amorphous In-Ga-Zn oxide (In:Ga:Zn = 4:1:1), In atom (bonded to 5 O at 2.08 to 2.25 Å), defect-free, quenched sample 2 by LAK on r2SCAN geometries (remark: such values missed their lab check, which had only other elements; a learned potential made the glass; the sign means little, as η is near 1) -> QCC C_Q for In-115 -134 MHz
β-trisilicon tetranitride, Ge–C defect pair (Ge$_{Si}$–C$_{N}$), charge 0, spin 1/2, on the N site with 3 Si at a mean 1.73 Å, about Cs symmetry, nucleus: N with 2 Si at 1.72 Å and 1 Ge at 1.82 Å, 3.02 Å from the atom with the most spin, mean of 2 alike by PBEsol on HSE06 geometries -> ¹⁴N isotropic hyperfine coupling constant 1.11 MHz, ¹⁴N dipolar HFCC A$_{dip}$ (A∥ = A$_{iso}$ + 2A_dip) 0.71 MHz, ¹⁴N nuclear quadrupole coupling constant -2.58 MHz, local spin population from Voronoi analysis 0.011 electrons
Ta on W's site beside O on Se's site in free-standing monolayer 2H-WSe2 by HSE06 (remark: not checked against measurements) -> formation energy when neutral (from bcc Ta, O2 gas, bcc W and solid Se) -2.38 eV
I atom transfer from adsorbed SiF$_2$I$_2$ to the Si-terminated (112) surface of tetragonal WSi$_2$, leaving SiF$_2$I* by harmonic transition-state theory on r2SCAN+rVV10//rev-vdW-DF2 (remark: the same calculation in rev-vdW-DF2 missed its lab check on barriers) -> log10(k$_1$/s⁻¹), forward step, T = 200 °C 10.0, log10(k$_1$/s⁻¹), forward step, T = 300 °C 10.4, log10(k$_1$/s⁻¹), forward step, T = 400 °C 10.7, log10 of the site-normalized backward rate constant in s⁻¹ at unit coverages, 300 °C -4.2, log10 of the reactive uptake coefficient per gas-surface collision at T = 300 °C -2.1
wurtzite GaN with Sc on 58.3% of the cation sites, stress-free, one quasi-random Sc28Ga20N48 cell by r2SCAN+rVV10 -> cell length a 3.463 Å, c-axis lattice parameter 4.884 Å
TiN (titanium mononitride) (Fm$\bar{3}$m, No. 225), helium trapped by the titanium vacancy by r2SCAN+rVV10 on rescaled r2SCAN geometries (remark: not checked against measurements) -> common logarithm of the vacancy content per matrix atom that puts half of the He in He–vacancy complexes at 100 °C -54.8, common logarithm of the vacancy content per matrix atom that puts half of the He in He–vacancy complexes at 400 °C -30.5, common logarithm of the vacancy content per matrix atom that puts half of the He in He–vacancy complexes at 800 °C -19.3
α-cristobalite SiO$_2$ (101) with silanol number α$_{OH}$ = 4.9 nm⁻² (single silanols), O atom (in C6H20Hf2N3O3; bonded to 2 Hf) of the adsorbed product of the step Hf-O-H* + Hf(NMe2)4 → Hf-O-Hf(NMe2)3* + HNMe2 (earlier: HfCl4 binds at O-H and loses Cl as HCl, then H2O replaces the grafted group's Cl with OH, releasing HCl (three times)), at a coverage of 0.61/nm² by HSE06 ΔSCF on r2SCAN+rVV10 geometries (remark: its lab check passed, but had no case like this; the product may have lower forms) -> O 1s core ionization energy (relative to the vacuum level of the surface with no adsorbate, calibrated using one experimental peak) 535.51 eV, O 1s CLS relative to the substrate component -2.44 eV
the reaction AlBrCl3* → AlBrCl2* + Cl* on Al-terminated γ-TiAl(110) by harmonic transition-state theory on r2SCAN+rVV10//rev-vdW-DF2 (remark: the same calculation in rev-vdW-DF2 missed its lab check on barriers; DFT didn't follow the whole path; the slab's lower magnetic state isn't used) -> log10(k$_1$/s⁻¹), forward step, T = 200 °C 1.3, log10(k$_1$/s⁻¹), forward step, T = 300 °C 3.4, log10(k$_1$/s⁻¹), forward step, T = 400 °C 4.8, log10 of the site-normalized backward rate constant in s⁻¹ at unit coverages, 300 °C 0.6
gaseous GeH(NMe2), name: (dimethylamido)hydridogermanium by B2GP-PLYP-D3(BJ)//ωB97X-D3(BJ) (remark: not checked against measurements) -> vertical ionization potential 8.61 eV, AIE 8.23 eV, EA_adiab 0.19 eV, negative-ion vertical detachment energy 0.45 eV
low-density a-InGaZnO$_4$ model with ρ = 5.53 g·cm⁻³, In atom (neighbours O at 2.10, 2.11, 2.12, 2.14 and 2.35 Å; nearest metal Zn at 2.99 Å; 4.77 Å from the defect) at an O vacancy (charge +1; the missing O was bonded to 2 In and 1 Ga; nearest metals Ga at 1.8 Å, In at 2.4 Å, In at 3.0 Å, Zn at 3.1 Å and In at 3.4 Å) by HSE06 on r2SCAN geometries (remark: a learned potential made the glass; it may ionize in a larger cell; this form is never the stable one in HSE06) -> s-orbital spin population in the atom's PAW sphere 0.004 electrons, p-electron spin moment of the atom within its PAW sphere 0.002 electrons, spin-up minus spin-down d occupation in the atom's PAW sphere 0.000 electrons
CuI* + * → Cu* + I* on Cu(111), with * a surface site by r2SCAN+rVV10//rev-vdW-DF2 (remark: this method puts whole depositions too far uphill) -> reaction energy E$_{rxn}$, non-interacting separate adsorbates 0.05 eV
O at the Σ3 (112)[1-10] symmetric tilt grain boundary in bcc W, one solute atom per 0.74 nm² by r2SCAN (remark: not checked against measurements) -> interstitial free-surface segregation energy relative to bulk W, solute left where the cleavage places it (negative when bound) -5.44 eV
a free-standing (100) film of 8 cation layers cut from monoclinic (P21/c) ZrO2, bare by HSE06 on r2SCAN+rVV10 geometries (remark: not checked against measurements; the k-mesh can miss a band edge) -> IP (average of both sides) 8.24 eV, electron affinity χ (two-surface average) 3.25 eV, theoretical band gap E$_g$ (counting any surface states) 5.0 eV
reaction Ru(dmbd)(CO)3* → Ru(CO)3* + dmbd* on Al-terminated RuAl(100), dmbd: 2,3-dimethylbutadiene by harmonic transition-state theory on rev-vdW-DF2 (remark: this method missed its lab check on barriers; DFT didn't follow the whole path) -> log10(k$_1$/s⁻¹), forward step, T = 200 °C 9.1, log10(k$_1$/s⁻¹), forward step, T = 300 °C 9.8, log10(k$_1$/s⁻¹), forward step, T = 400 °C 10.3, log10 of the site-normalized backward rate constant in s⁻¹ at unit coverages, 300 °C -15.8, log10 of the reactive uptake coefficient per gas-surface collision at T = 300 °C 0.0
the reaction HCOOH* → COOH* + H* on Ru(0001) precovered with 1.3 PhEt per nm², 1.59 nm² cell, PhEt: ethylbenzene by optB88-vdW//rev-vdW-DF2 (remark: the same calculation in rev-vdW-DF2 missed its lab check on clean surfaces' barriers; any barrier to entering the layer is left out) -> apparent activation barrier, referenced to the gas-phase reactant -0.44 eV
amorphous InGaZnO with metal composition In:Ga:Zn = 2:1:2 in atomic ratio by r2SCAN (remark: a learned potential made the glass) -> Zn coordination number distribution, CN = 3 1 %, Zn coordination number distribution, CN = 4 78 %, Zn coordination number distribution, CN = 5 20 %, Zn coordination number distribution, CN = 6 1 %
amorphous In-Ga-Zn oxide (In:Ga:Zn = 5:1:6), In atom (neighbours O at 2.11, 2.18, 2.24, 2.25 and 2.29 Å; H at 1.87 Å; nearest metal In at 3.07 Å; 1.87 Å from the defect) at an O vacancy holding two H (charge +2; as one H on metal and a hydroxyl; the missing O was bonded to 3 In; nearest metals In at 2.0 Å, In at 2.3 Å, In at 2.6 Å, In at 2.9 Å and In at 3.3 Å) by LAK ΔSCF on r2SCAN geometries (remark: not checked against measurements; a learned potential made the glass; without the cell's charged background, about 0.2 eV higher per unit of positive charge) -> In 3d core-level binding energy shift relative to the In average in the defect-free film 0.13 eV
m-hafnium dioxide, Cd replacing Hf, overall spin moment 2 μB when the defect charge is +2, 1 μB when it is +1 by r2SCAN (remark: the same atoms are lower as another defect; one charge would lose its carrier to a band; depends on the cell's size; the host also self-traps holes; such barriers missed their lab check, and real ones can be far lower) -> classical barrier for hole capture at charge state +1 (configuration-coordinate diagram) 0.22 eV, Marcus barrier height for hole trapping at the defect with charge +1 0.22 eV
[As(C$_2$O$_4$)(OH)$_4$]⁻ anion in water, octahedral, singlet, ligand bound by 2 carboxyl O; ligand, in any protonation state: oxalate by B3LYP-D4/C-PCM with 12 explicit outer waters -> mean As–O_carboxyl distance 1.963 Å, average As–OH bond length 1.807 Å, number of solute–outer water hydrogen bonds with the solute as donor 3, no. of H-bonds accepted from outer H₂O 6
dissociation of adsorbed Mo(NH$_2$) into adsorbed Mo(NH) and H on Mo/N-terminated β-Mo$_2$N(001) by r2SCAN+rVV10//rev-vdW-DF2 (remark: this method puts whole depositions too far uphill; the program warned about an electronic state) -> reaction energy E$_{rxn}$, non-interacting separate adsorbates 0.25 eV
the gas-phase dissociative electron attachment e⁻ + Sn(GeH3)Cl3 → Sn(GeH3)Cl2 + Cl⁻ by PBE0-D3(BJ)//ωB97X-D3(BJ) (remark: not checked against measurements) -> thermochemical onset at 0 K 0.10 eV
4H-carborundum, vacancy–P defect pair (V$_{C}$–P$_{C}$), lowest-energy configuration for each charge state by r2SCAN (remark: not checked against measurements) -> charge-state +1 relaxation volume, Fermi level pinned to the valence band edge 9.6 Å³, relaxation volume for q = +1, E$_F$ at the CBM 10.0 Å³, dE_f/dε_∥ ((001) biaxial strain, tension positive, charge state +1, E$_F$ = E$_{VBM}$) -248 meV/%, strain sensitivity of the defect formation energy under [100] uniaxial tensile stress, signed minimum over orientations (q = +1, Fermi level at VBM) -148 meV/%, maximum strain derivative of the defect formation energy over orientations, uniaxial tension along [100], charge state +1, Fermi level at the VBM 0 meV/%
bare CoSi2(111), ending in a Si-Co-Si trilayer, O atom (in C2CoNO3; bonded to C; one of 2 alike) of reacted Co(CO)3(NO) (split into C2CoNO3 (on Co and Si) and CO (on Co)), coverage 0.91 per nm² by r2SCAN on r2SCAN+rVV10 geometries (remark: other products may be lower) -> Bader atomic charge q(O) in the electronic ground state -1.14 e, atoms-in-molecules (AIM) charge on O with the core vacancy present and its charge counted -0.72 e, adsorbate Bader electron gain in the core-hole state (overstates charge transfer) 0.77
CaIrSn$_2$ (Cmcm, No. 63), r2SCAN-optimized geometry with lattice parameters a < c < b by r2SCAN + SOC -> a-axis ρ₀λ figure of merit in the constant-mean-free-path approximation 15.5 ×10⁻¹⁶ Ω m², ρλ along the b axis at constant λ 29.7 ×10⁻¹⁶ Ω m², c-axis ρ₀λ figure of merit in the constant-mean-free-path approximation 22.4 ×10⁻¹⁶ Ω m², ρ·λ (constant-MFP model, with ρ taken as 3/Tr σ) 21.0 ×10⁻¹⁶ Ω m²
amorphous indium zinc oxide with an atomic In:Zn ratio of 1:2, Zn atom (bonded to 4 O; 3.98 Å from the defect) (the higher in coupling of 2 such) at interstitial H (charge +1; as a hydroxyl; nearest metals Zn at 2.3 Å, In at 2.6 Å, In at 2.8 Å, In at 2.9 Å and Zn at 3.2 Å) by r2SCAN (remark: such values missed their lab check; a learned potential made the glass) -> ⁶⁷Zn NQCC (C_Q) 31.9 MHz, asymmetry parameter η of the electric field gradient tensor 0.68
pseudomorphic Pd on bare TaC(100), 2 monolayers by r2SCAN+rVV10 -> vacuum level relative to the Fermi level 5.12 eV, minimum interatomic distance between the first monolayer and substrate C 2.01 Å, Bader charge per atom in the first layer -0.16 e, magnitude of the Hirshfeld spin moment per top-layer atom 0.00 μ_B, d-band center of the topmost atomic layer (E$_F$ = 0) -1.33 eV
BAs (boron monoarsenide) (F$\bar{4}$3m, No. 216), γ-line for a rigid shift of 1/2[1$\bar{1}$0] on the (111) plane, shuffle set by r2SCAN -> slip vector magnitude 3.383 Å
V_Se in free-standing monolayer 1T-HfSe$_2$ by HSE06 -> q at E$_F$ = E$_{VBM}$ + E$_g$/2 2 e, most positive thermodynamically stable charge 2 e, minimum stable defect charge q$_{min}$ 0.00 e
gas-phase dissociation GaMe2(GeH3) → GaMe2 + GeH3 by B2GP-PLYP-D3(BJ)//ωB97X-D3(BJ) (remark: not checked against measurements) -> 0 K bond dissociation energy 2.94 eV
first transition state in the aqueous cleavage of the Si-C bond of Si(OH)3-CH2SiH3 (a cluster model of SiC or SiCO) by F⁻, 4 further explicit waters, etchant at 1 mol/L, associative path; at this point: Si-F forms by B3LYP-D4/C-PCM -> Si(central)–C(leaving) bond length 1.862 Å, unsigned wavenumber of the imaginary mode 159 1/cm, silicon–fluorine separation along the forming bond 2.175 Å, entering group–reaction centre–leaving group angle 85 °
gaseous ScO(OH)⁻, doublet, anion of: hydroxooxoscandium by ωB97X-D3(BJ) -> ω$_{harm}$ (mode 1 of 6, numbered by increasing wavenumber) 176 1/cm, ω$_{harm}$ (mode 2 of 6, numbered by increasing wavenumber) 395 1/cm, ω$_{harm}$ (mode 3 of 6, numbered by increasing wavenumber) 410 1/cm, ω$_{harm}$ (mode 4 of 6, numbered by increasing wavenumber) 575 1/cm, ω$_{harm}$ (mode 5 of 6, numbered by increasing wavenumber) 908 1/cm, ω$_{harm}$ (mode 6 of 6, numbered by increasing wavenumber) 3950 1/cm
an isolated pair of neutral Se and Re atoms, lowest electronic state found, relative to the separate atoms by scalar-relativistic ωB97M-V (remark: not checked against measurements; lacks spin-orbit coupling, which matters here) -> two-body interaction energy at 1 Å separation 200.0 eV, two-body interaction energy at 1.1 Å separation 126.8 eV, two-body interaction energy at 1.2 Å separation 80.84 eV, two-body interaction energy at 1.3 Å separation 50.94 eV, two-body interaction energy at 1.4 Å separation 31.13 eV, two-body interaction energy at 1.5 Å separation 18.32 eV